{"formula": "orthorhombic tungsten tetraboride (WB₄)", "sg": "#71", "case": "Ta at the W position (Ta_W), doped at 1 in 6, biaxially strained by +1.5% in the (001) plane", "xc": "PBEsol", "electronic density of states near the Fermi level (within about 0.4 eV) [states/eV per atom]": 0.136}